DFT results

rhombohedral CuSnBi intermetallic (No. 166), at 1.5 GPa by PBEsol (remark: doubtful) => N(E) within ~0.2 eV of E_F 0.371 states/eV per atom
Ta5Nb3N8 (Amm2) by r2SCAN+SOC => average volume per atom 10.6 Å³ per atom